| Formula | Symmetry | Theory | Alloy formation enthalpy from the P63mc parent compounds CdSe and HgSe [meV per atom] |
|---|---|---|---|
| cadmium mercury selenide (CdHg2Se3) | Cmc21, no. 36 | vdW-DF2 | -5.460 |